rev-vdW-DF2 gives trigonal SnHgS2 (P-3m1) (remark: without LO-TO splitting) a highest zone-center phonon of 321 cm⁻¹.